DD-PBE0 on HSE06 geometries run on theta-Al2O3 (C2/m), vacancy of Al, charge +1, spin 1, on the Al site with 4 O at a mean 1.77 Å, about C1 symmetry, nucleus: Al with 5 O at 1.79 to 1.95 Å, part of the defect, 3.49 Å from the atom with the most spin (remark: the state is in doubt) finished: quadrupole coupling eQVzz/h of ²⁷Al = -8.92 MHz, net spin on the atom (in its Voronoi cell) = -0.002 electrons